With r2SCAN, we obtain for Si11C (Pm, No. 6) (-0.5% biaxial strain in the (001) plane) a lattice parameter along the a axis of 6.422 Å, a unit cell dimension b of 3.702 Å, a cell length c of 9.149 Å, a crystal density of 2.450 g/cm³, a mean distance to the closest neighbouring atom of 2.195 Å and a smallest first-neighbour distance of silicon of 1.940 Å.